1. organosilicate glass (SiCOH) with CH3/Si = 2/3 (Si₂₇C₁₈O₄₅H₅₄ model), reaction Si-CH3 + H2O → Si-OH + CH4 of one molecule with one Si-CH3 bond, at the transition state for a single 1.83 Å bond selected for its low TS energy, attacked Si coordinated by 3 O and 1 C, leaving C by 3 H and 1 Si at 110°, 111° and 113° to that bond: r2SCAN+rVV10 (remark: the glass is a bond-switching model) imaginary frequency (rest of the glass fixed) 1148 cm-1, Si(attacked)–C(leaving) distance 2.15 Å, distance between the attacked Si and the O of the molecule 1.81 Å, internuclear distance r from the transferred H to the O of the attacking molecule 1.24 Å, distance between the leaving-group carbon and the transferring hydrogen 1.36 Å